Simulation summary

Q: What does DFT (PBEsol) give for HfTiN2 (P4/nmm) (2 + 2 superlattice)?
A: The compression modulus is 274 GPa.

Q: What does DFT-LDA give for B1 zinc oxide (at 12 GPa)?
A: The C44 is 89.09 GPa, the isotropic Poisson ratio (VRH) is 0.346, the longitudinal acoustic velocity (polycrystalline average) is 7.099 km/s, the transverse elastic wave velocity in the polycrystal is 3.442 km/s and the elastic-constant Debye temperature TD is 555.6 K.
In experiments on ZnO (P63mc) at ambient pressure, the Poisson's ratio is 0.348 (ceramic, 298 K, 1.8% porosity), the transverse speed of sound is 2.84 km/s (293 K) and the Debye temperature is 419 K (298 K, from elastic constants, sound velocities). In experiments on ZnO (zincite, P63mc) at ambient pressure, the longitudinal speed of sound is 6.4 km/s.

Q: What does HSE06+D3(BJ) give for zinc telluride (P6₃/mmc)?
A: The calculated bandgap is 0.0 eV.
In the lab, ZnTe (phase not stated) shows a band gap of 2.26 eV (300 K, direct; zincblende and wurtzite not distinguished).

Q: What does PET-OMAD-S (machine-learned potential) give for SnOS (P2₁3)?
A: The GH is 26.87 GPa, the Hill-averaged Young's modulus is 74.32 GPa, the C11 is 146.1 GPa, the C12 is 85.33 GPa, the C44 is 24.75 GPa and the isotropic Poisson ratio (VRH) is 0.383.

Task: estimate the PBE0@PBE result for CdPbSe₂ (P-4m2).
Answer: calculated bandgap 2.0 eV

Task: estimate the r2SCAN meta-GGA result for NbTa (Pm-3m).
Answer: density of states N(E) averaged over approximately EF ± 0.2 eV 1.409 states/eV per atom, Fermi-surface average of vF 5.562 10⁵ m/s, GH 49.11 GPa, Hill-averaged Young's modulus 135.6 GPa, C11 264.7 GPa and C12 151.5 GPa

Task: estimate the DFT (PBEsol) result for Pb₂CdS₂Se (P-3m1).
Answer: lattice constant a 4.104 Å, c 10.04 Å, crystal density 7.591 g/cm3 and average nearest-neighbor distance ⟨dNN⟩ 2.864 Å

Q: What does r2SCAN meta-GGA give for L1₁-ordered PtCu (at 1.5 GPa)?
A: The lattice constant a is 2.709 Å, the c is 12.79 Å, the crystal density is 15.85 g/cm3, the average nearest-neighbor distance ⟨dNN⟩ is 2.644 Å, the min. Cu–1NN distance is 2.644 Å and the d_max from Cu to its first coordination shell is 2.709 Å.
Experimentally, PtCu (L1_1 (rhombohedral, ordered), R-3m) at ambient pressure has a = 2.7, c = 12.9 Å. Experimentally, PtCu (rhombohedral mineral, R-3m) at ambient pressure has a density of 15.63 g/cm³ (calculated from X-ray cell).